Computed values

Task: estimate the r²SCAN result for rhombohedral MgInAlO4 [R3m] (+2% strain along the [1-100] axis, no transverse cell relaxation) (remark: doubtful).
Answer: direction-averaged hole mass m_h (harmonic mean) 2.772 m0

Q: What does GGA-PBE give for orthorhombic ordered Sn0.5Ge1.5SiN4 [Imm2] ((001)-plane biaxial strain: +2%, cell clamped out of plane) (remark: doubtful)?
A: The direction-averaged hole mass m_h (harmonic mean) is 0.942 m0.

Task: estimate the GGA-PBEsol result for trigonal LaPIn2O6 [P-3m1].
Answer: direction-averaged hole mass m_h (harmonic mean) 2.803 m0

Q: What does r²SCAN give for triclinic AgAlPt2F12 [P-1] (remark: doubtful)?
A: The direction-averaged hole mass m_h (harmonic mean) is 7.421 m0.

Task: estimate the DFT-LDA result for trigonal GeBi3SbTe7 [P3m1] (-2.25% equibiaxial strain in (0001)).
Answer: direction-averaged hole mass m_h (harmonic mean) 0.094 m0

Task: estimate the RPBE result for rhombohedral InGaO3 [R32] (-1.2% equibiaxial strain in (0001)) (remark: doubtful).
Answer: direction-averaged hole mass m_h (harmonic mean) 2.371 m0

Task: estimate the PBE+D3(BJ) result for trigonal ordered W0.25Mo0.75S1.75Te0.25 [P3m1].
Answer: direction-averaged hole mass m_h (harmonic mean) 1.088 m0

Q: What does GGA-PBE give for rhombohedral SnSi6C7 [R3m] (under 4 GPa pressure)?
A: The direction-averaged hole mass m_h (harmonic mean) is 0.624 m0.

Q: What does GGA-PBEsol give for Hf2ZrTiO8 [Pm] (+3% biaxial strain in the (010) plane)?
A: The direction-averaged hole mass m_h (harmonic mean) is 1.200 m0 and the ⟨σ_∥⟩ (tension positive) is 9.588 GPa.

Task: estimate the GGA-PBE result for tetragonal YTaO4 [P-4m2].
Answer: direction-averaged hole mass m_h (harmonic mean) 1.391 m0

Task: estimate the PBE+rVV10L result for hexagonal MoSSe [P-6m2] ([11-20]–[1-100] shear strain: +2.25%).
Answer: direction-averaged hole mass m_h (harmonic mean) 0.903 m0, E(ε) − E(0) 2.277 meV atom⁻¹ and shear stress component 1.670 GPa

Task: estimate the GGA-PBE result for trigonal ordered In0.625Al0.375N [P3m1] (+1.6% equibiaxial strain in (0001)).
Answer: direction-averaged hole mass m_h (harmonic mean) 0.280 m0, E(ε) − E(0) 5.593 meV atom⁻¹ and ⟨σ_∥⟩ (tension positive) 4.179 GPa

Q: What does PBE+D3(BJ)+U give for tetragonal CuCd2GaS4 [I-42m]?
A: The direction-averaged hole mass m_h (harmonic mean) is 0.352 m0.

Q: What does WC give for a sheet of PbHgSe2 (-0.75% biaxial strain in its plane)?
A: The direction-averaged hole mass m_h (harmonic mean) is 0.092 m0.

Q: What does PBE+D3 give for monoclinic ordered In0.25Ga0.75N [Pm]?
A: The direction-averaged hole mass m_h (harmonic mean) is 0.312 m0.

Task: estimate the rev-vdW-DF2 result for trigonal ordered GaSe0.75S0.25 [P3m1] ([11-20]–[0001] shear strain: +3.6%).
Answer: direction-averaged hole mass m_h (harmonic mean) 0.238 m0, E(ε) − E(0) 0.860 meV atom⁻¹ and shear stress component 0.318 GPa

Q: What does DFT-LDA give for monoclinic ordered Hf0.75Zr0.25O2 [C2/m] (-2% equibiaxial strain in (001))?
A: The direction-averaged hole mass m_h (harmonic mean) is 2.371 m0, the E(ε) − E(0) is 9.810 meV atom⁻¹ and the ⟨σ_∥⟩ (tension positive) is -6.286 GPa.

Task: estimate the GGA-PBEsol result for monoclinic Zr3Ge3N8 [C2].
Answer: direction-averaged hole mass m_h (harmonic mean) 0.927 m0

Q: What does GLLB-SC give for tetragonal GeSi2 [I-4m2] (under uniaxial strain of -2% in the [001] direction)?
A: The direction-averaged hole mass m_h (harmonic mean) is 0.201 m0.

Task: estimate the vdW-DF-cx result for monoclinic Pb3GeO4 [Cm] (under 3 GPa pressure).
Answer: direction-averaged hole mass m_h (harmonic mean) 0.520 m0

Task: estimate the GGA-PBE result for hexagonal SiO2 [P6422] (-2.4% equibiaxial strain in (11-20)) (remark: doubtful).
Answer: direction-averaged hole mass m_h (harmonic mean) 2.444 m0

Q: What does r²SCAN give for cubic Y2O3 [Ia-3] (remark: doubtful: two programs disagree under PBEsol)?
A: The direction-averaged hole mass m_h (harmonic mean) is 2.669 m0.

Task: estimate the PBE+D3 result for Al4P2AsSb [Pmm2] (at 6 GPa).
Answer: direction-averaged hole mass m_h (harmonic mean) 0.348 m0

Q: What does DFT-LDA give for tetragonal ordered AlP0.75As0.25 [I-42m] (+1% equibiaxial strain in (001))?
A: The direction-averaged hole mass m_h (harmonic mean) is 0.316 m0, the E(ε) − E(0) is 1.616 meV atom⁻¹ and the ⟨σ_∥⟩ (tension positive) is 1.247 GPa.

Task: estimate the GGA-PBEsol result for 39R-SiC (under uniaxial strain of +0.75% in the [0001] direction).
Answer: direction-averaged hole mass m_h (harmonic mean) 0.729 m0, E(ε) − E(0) 0.950 meV atom⁻¹ and uniaxial stress (tension positive) 3.959 GPa
In experiments on SiC (6H, P63mc), the hole mass is 1 m_e (p-type, Hall measurements).

Q: What does GLLB-SC give for Ta3NbO10 [Amm2] (-3.6% biaxial strain in the (001) plane) (remark: doubtful)?
A: The direction-averaged hole mass m_h (harmonic mean) is 2.031 m0.

Task: estimate the r²SCAN result for paraelectric LiTaO3 ((0001)-plane biaxial strain: +4.5%, cell clamped out of plane).
Answer: direction-averaged hole mass m_h (harmonic mean) 2.305 m0 and ⟨σ_∥⟩ (tension positive) 12.98 GPa

Q: What does GGA-PBEsol give for SnGeSi2O8 [Immm] (+1.5% shear strain between [001] and [100])?
A: The direction-averaged hole mass m_h (harmonic mean) is 1.310 m0, the E(ε) − E(0) is 0.693 meV atom⁻¹ and the shear stress component is 1.583 GPa.

Task: estimate the DFT-LDA result for orthorhombic Na6Cl5Br [Cmmm] (-1.5% equibiaxial strain in (010)).
Answer: direction-averaged hole mass m_h (harmonic mean) 1.223 m0

Q: What does GGA-PBEsol give for rhombohedral Sc4Al3N7 [R-3m] (-2% equibiaxial strain in (0001))?
A: The direction-averaged hole mass m_h (harmonic mean) is 0.483 m0, the E(ε) − E(0) is 14.63 meV atom⁻¹ and the ⟨σ_∥⟩ (tension positive) is -11.92 GPa.

Task: estimate the GGA-PBE result for YNbO4 [P-4m2] (remark: doubtful).
Answer: direction-averaged hole mass m_h (harmonic mean) 1.405 m0

Q: What does AM05 give for trigonal kalsilite (KAlSiO4) (-3% equibiaxial strain in (0001))?
A: The direction-averaged hole mass m_h (harmonic mean) is 1.877 m0, the E(ε) − E(0) is 10.15 meV atom⁻¹ and the ⟨σ_∥⟩ (tension positive) is -3.981 GPa.